Simulation summary

Task: estimate the PBEsol ΔSCF on r2SCAN geometries result for Na incorporated on the Zn sublattice neighboring Na incorporated on the Zn sublattice in zinc-blende ZnS in F-43m, cubic (charge 0, atom: S with 1 S at 2.10 Å, 2 Zn at 2.40 Å and 1 Na at 2.61 Å, 2.1 Å from the defect) (remark: such values missed their lab check, which had only other elements; less sure, as charge may have moved towards the hole).
Answer: core-level S 2p binding-energy shift (relative to the perfect crystal) 0.90 eV